Formula & Symmetry & Functional & Formation energy [eV per atom] \\
\hline
CaCdO2 & R-3m & vdW-DF-cx & -2.30 \\
cubic TiRuFeGe & F-43m & revTPSS & -0.65 \\
Na2Li2SSe & P4mm & WC & -1.27 \\
tetragonal Pd$_{2}$Au$_{2}$Zn & I4/mmm & AM05 & -0.34 \\